Q: What does DFT (PBEsol) give for Ca1 Cu4 In1 (F4̄3m) (biaxially strained by +3% in the (110) plane, cell otherwise fixed)?
A: The electronic density of states near the Fermi level (within about 0.2 eV) is 0.468 states/eV per atom, the energy relative to the unstrained structure is 16.91 meV/atom and the avg. in-plane stress (+ = tension) is 5.775 GPa.